Computed values

We ran HISS on the B-substituted Si dangling bond with N_2O back-bonds near the Si$_{2}$N$_{2}$O/Si(001) interface (3.4 Å into the a-Si$_{2}$N$_{2}$O from interface 2) (remark: one site in one model; not checked against measurements) and found that its passivation reaction energy (negative if exothermic) exchanging atoms with α-rhombohedral B and Si (Fermi level at mid-gap of Si) is -0.19 eV.

When a Si dangling bond (two C, one N back bonds) with the Si exchanged for B, near the nitrided SiO$_{2}$–4H-SiC(11-20) interface (interface 1, 0.7 Å inside the 4H-SiC) is calculated with HISS (remark: one site in one model; not checked against measurements), the passivation reaction energy (negative if exothermic) exchanging atoms with α-rhombohedral B and Si (Fermi level at mid-gap of 4H-SiC) is -0.31 eV.